Simulation summary

formula, system, functional, remark, result
"fluorinated anatase TiO2(101), with 10.3 F per nm²", "ligand transfer F* + SiCl2(CH3)2 → Cl* + SiFCl(CH3)2, which hands Cl to a top Ti atom (originally bonded to 4 O and 2 F), 1.16 nm² cell", r2SCAN+rVV10, this method missed its lab check on barriers, "activation barrier relative to the adsorbed state 1.27 eV; transition state energy with respect to the separated reactants 0.90 eV; activation energy of the reverse reaction, measured from the adsorbed products 0.77 eV"
"OH/NH-covered β-Si₃N₄(0001), with 6.0 OH nm⁻² and 6.0 NH nm⁻²", "reaction O-H* + Hf(MeCp)2Me2 → O-Hf(MeCp)Me2* + MeCpH (Hf(MeCp)2Me2 = dimethylbis(methylcyclopentadienyl)hafnium), 1.50 nm² cell", optB88-vdW//r2SCAN+rVV10, r2SCAN+rVV10 missed its lab check on barriers; a lower path may exist; the slab has a lower form, activation energy from the adsorbed state 1.55 eV; ETS relative to the separated reactants 0.63 eV
Cl-passivated Si(001)-(2×1) with one Ge atom immediately below the reaction site, "reaction SiH4(g) + Cl* → H* + SiH3Cl(g) (exchange with a surface group; the two bonds swap partners) at a surface Si atom, 2.36 nm² cell", r2SCAN+rVV10, not checked against measurements, activation barrier relative to the adsorbed state 1.58 eV; ETS relative to separated reactants 1.45 eV; reverse reaction barrier relative to the adsorbed product state 1.37 eV
amorphous HfO₂ with 6.7 OH/nm², "reaction aniline → aniline* (which only swaps a proton with the surface), 1.19 nm² cell", optB88-vdW//r2SCAN+rVV10, "r2SCAN+rVV10 missed its lab check on barriers; one patch of a glass that a learned potential made; the saddle may be that of another motion; the step only swaps a proton, and leaves the molecule whole", activation energy from the adsorbed state 1.17 eV; ETS relative to the separated reactants -0.25 eV
H-terminated Si(111) except at the reaction site, "reaction H2O(g) → OH* + H* (dissociative adsorption) at two neighbouring top atoms (bare Si and bare Si), 1.15 nm² cell", HSE06-D3(BJ)//r2SCAN+rVV10, r2SCAN+rVV10 missed its lab check on barriers; a lower path may exist, "activation barrier relative to the adsorbed state 0.09 eV; ETS relative to separated reactants -0.68 eV; reverse barrier height Eb,rev 2.11 eV"
"SiO₂(101) (α-cristobalite, 4.9 single silanols/nm²)", "reaction O-AlMe(OiPr)* + NH2 → O-Al(OiPr)(CH2)* + NH3 (hydrogen abstraction by a radical; following O-H* + AlMe2(OiPr) → O-AlMe(OiPr)* + CH4; the grafted Al is bonded to one O and one OH of the surface), 1.63 nm² cell", rev-vdW-DF2//r2SCAN+rVV10, not checked against measurements; a lower path may exist; depends by tenths of an eV on whether the radical is hydrogen-bonded; depends on whether the radical takes a hydrogen bond, energy barrier relative to the adsorbed reactants 0.07 eV; TS energy relative to isolated reactants -0.01 eV; reverse barrier height measured from the adsorbed product state 1.05 eV; overall energy barrier including desorption (largest rise from any state to a subsequent one) 0.68 eV
otherwise clean Si(001)-2×1 with one C atom in the nearest like top site not bonded to the site, "reaction SiH2* → SiH* + H* (decomposition of an adsorbed fragment; the group's H moves to a surface Si atom that is two bonds from its site) bridging the two atoms of one dimer (Si and Si), 2.36 nm² cell", HSE06-D3(BJ)//r2SCAN+rVV10, r2SCAN+rVV10 missed its lab check on barriers; the path was followed in a higher electronic state, "Ea 1.23 eV; reverse barrier height Eb,rev 1.09 eV"
"amorphous WO₃ with an OH density of 4.1 nm⁻², as a model of native W oxide", "reaction EtOH → OEt* + H* (by O-H scission; EtOH = ethanol), 1.46 nm² cell", r2SCAN+rVV10, this method missed its lab check on barriers; one patch of a glass that a learned potential made, activation energy from the adsorbed state 1.17 eV; ETS relative to the separated reactants 0.16 eV
bare TiN(100), "reaction Hf(NEtMe)4 → Hf(NEtMe)3* + NEtMe* (dissociative adsorption), 1.16 nm² cell", r2SCAN+rVV10, this method missed its lab check on barriers; crowded by its periodic images; its electronic state is in doubt, activation barrier relative to the adsorbed state 1.04 eV; effective energy barrier (largest climb from any state to any later state on the path) 1.04 eV
clean Cu(111) surface, "reaction Co(CO)3(NO) → Co(CO)3* + NO*, 0.88 nm² cell", rev-vdW-DF2//r2SCAN+rVV10, r2SCAN+rVV10 missed its lab check on barriers; a structure isn't fully relaxed, activation energy from the adsorbed state 0.29 eV; ETS relative to the separated reactants -0.19 eV
Cl-passivated Ge(110), "reaction H(g) + Cl* → HCl(g) (abstraction by a radical) at a surface Ge atom, 1.36 nm² cell", HSE06-D3(BJ)//r2SCAN+rVV10, r2SCAN+rVV10 missed its lab check on barriers; includes the strain of a crowded layer, activation barrier relative to the adsorbed state 0.11 eV; ETS relative to separated reactants 0.11 eV; reverse reaction barrier relative to the adsorbed product state 1.72 eV; overall energy barrier including desorption (largest rise from any state to a later one) 0.32 eV
P2O5-SiO2 glass with an atomic ratio Si:P of 8:1 (model composition Si₃₂P₄O₇₄), "reaction P=O + NH3 → P(NH2)-OH of one molecule with one P=O bond, at one 1.45 Å bond picked for a low transition state and for a low product, with the attacked P bonded to 4 O, and the double bond's O to 1 P", r2SCAN on r2SCAN+rVV10 geometries, "barely checked against measurements; the glass is a bond-switching model; other bonds change too; probably about 0.2 eV too low, to judge by coupled cluster on molecules; includes the molecule's move from another atom, where it may react more easily", energy barrier relative to the most stable pre-reaction complex at the bond 2.00 eV